DFT results

SCAN run on HfTa2Si6 (C222), neutral Si vacancy (10-fold site), 36-atom cell, from the pure elements (remark: doubtful: it includes the strain energy of another functional's geometry) finished: E_form = 2.7 eV
r2SCAN+D3(BJ)-ATM run on ordered In₀.₅Ga₀.₅Se, neutral vacancy on the gallium sublattice (V_{Ga}) in a sheet, 48-atom supercell, referenced to the pure elements (remark: doubtful: it includes the strain energy of another functional's geometry) finished: E_form = 2.6 eV
DFT-r2SCAN run on Si₃CGe₂ (P3m1), neutral vacancy on the germanium sublattice (V_{Ge}) (site 1 of 4), 36-atom supercell, referenced to the pure elements (remark: doubtful: it includes the strain energy of another functional's geometry) finished: E_form = 2.3 eV
DFT-r2SCAN run on ordered InSb₀.₇₅P₀.₂₅ (P-43m), neutral antisite indium on the antimony sublattice (In_{Sb}), 32-atom supercell, referenced to the pure elements (remark: doubtful) finished: E_form = 1.3 eV
WC run on ordered Sn₀.₂₅Si₀.₇₅O₂ (Cmmm), neutral vacancy on the oxygen sublattice (V_{O}) (next to 1 O, 2 Si and 1 Sn), 24-atom supercell, referenced to the pure elements (remark: doubtful: it includes the strain energy of another functional's geometry) finished: E_form = 3.8 eV
PET-MAD-S 1.6+D3(BJ) (machine-learned potential) run on Mo2SSe3 (P3m1), neutral Mo vacancy (next to 6 Se), 24-atom cell, from the pure elements finished: E_form = 5.1 eV
DFT (LDA) run on cubic rhenium trioxide, neutral vacancy on the rhenium sublattice (V_{Re}), 32-atom host supercell, Re-rich regime (remark: doubtful: it includes the strain energy of another functional's geometry) finished: E_form = 12.9 eV
RPBE run on Al₄AsSb₂P (Pm), neutral vacancy on the phosphorus sublattice (V_{P}), 32-atom supercell, referenced to the pure elements (remark: doubtful: it includes the strain energy of another functional's geometry) finished: E_form = 3.4 eV
MACE-MPA-0 (machine-learned potential) run on monoclinic Cr₅Te₈, neutral vacancy on the chromium sublattice (V_{Cr}) (site 2 of 3), 26-atom host supercell, Te-rich regime finished: E_form = 0.6 eV
DFT-PBEsol run on Sc2InGaO6 (R3), neutral Ga vacancy, 40-atom cell, from the pure elements finished: E_form = 9.5 eV
TPSS run on CuAuO (Cmme), neutral vacancy on the oxygen sublattice (V_{O}), 24-atom supercell, referenced to the pure elements (remark: doubtful: it includes the strain energy of another functional's geometry) finished: E_form = 0.9 eV
DFT-PBE run on CuAg₃I₄ (P-43m), neutral vacancy on the copper sublattice (V_{Cu}), 32-atom supercell, referenced to the pure elements finished: E_form = 0.1 eV
DFT-r2SCAN run on PtTiSi (Pnma), neutral antisite titanium on the platinum sublattice (Ti_{Pt}), 24-atom supercell, referenced to the pure elements finished: E_form = 1.4 eV
DFT-PBEsol run on CuAuCs₆O₂ (P-6m2), neutral vacancy on the oxygen sublattice (V_{O}), 30-atom supercell, referenced to the pure elements finished: E_form = 3.5 eV
r2SCAN+D3(BJ)-ATM run on cesium iodate (R3m), neutral native iodine interstitial (Iᵢ), 35-atom supercell, referenced to the pure elements (remark: doubtful: it includes the strain energy of another functional's geometry) finished: E_form = 2.9 eV
r2SCAN+rVV10 run on Cd7S5Se2 (R3m), neutral Se-on-S antisite (site 1 of 5), 42-atom cell, from the pure elements (remark: doubtful: it includes the strain energy of another functional's geometry) finished: E_form = 0.1 eV